Calculated properties

hybrid DFT (HSE06) run on 3C-SiC (F-43m), C on Si's site next to C on Si's site, 3C polytype, charge +1, spin 1/2, about Cs symmetry, nucleus: C with 1 C at 1.67 Å and 3 Si at 1.92 to 1.93 Å, 2.53 Å from the atom with the most spin finished: isotropic ¹³C hyperfine coupling a = 46.5 MHz, axial ¹³C hyperfine coupling b (A∥ = a + 2b) = 5.55 MHz, net spin on the atom (in its Voronoi cell) = 0.053 electrons, net s spin on the atom (in its PAW sphere) = 0.007 electrons, net p spin on the atom (in its PAW sphere) = 0.029 electrons
DD-PBE0 on HSE06 geometries run on C (Fd-3m), Ag on C's site, charge +1, spin 1, about C3v symmetry, nucleus: C with 3 C at 1.48 to 1.51 Å and 1 Ag at 1.89 Å, with the most spin, mean of 3 alike finished: isotropic ¹³C hyperfine coupling a = 24.2 MHz, axial ¹³C hyperfine coupling b (A∥ = a + 2b) = 23.9 MHz, net spin on the atom (in its Voronoi cell) = 0.385 electrons